F6 Sc1 V1 [Fm-3m, #225]
functional: r2SCAN+U
energy offset ΔE to the next same-spin valence band: 0.01 eV

F6 K2 Na1 Pd1 [I4/mmm, #139]
functional: r2SCAN
energy offset ΔE to the next same-spin valence band: 1.12 eV

Cr4 S8 Sn1 [F-43m, #216]
functional: r2SCAN
energy offset ΔE to the next same-spin valence band: 0.07 eV

Cs4 P2 Pt1 [R-3m, #166]
functional: r2SCAN+rVV10
energy offset ΔE to the next same-spin valence band: 0.04 eV